Simulation summary

When CuAuBiSn₂ in No. 156 is calculated with PBEsol, the bulk modulus is 71 GPa.